First-principles data

Task: estimate the DD-PBE0 on HSE06 geometries result for the O_{N}–Si_{B} pair in h-boron nitride (P6₃/mmc) (at the measured lattice, charge +1, spin 1/2, about Cs symmetry, nucleus: B with 3 N at 1.44 to 1.45 Å, 3.21 Å from the atom with the most spin, mean of 2 alike).
Answer: isotropic ¹¹B hyperfine coupling a -1.73 MHz, axial ¹¹B hyperfine coupling b (A∥ = a + 2b) 1.08 MHz, quadrupole coupling eQVzz/h of ¹¹B 3.72 MHz and net spin on the atom (in its Voronoi cell) 0.006 electrons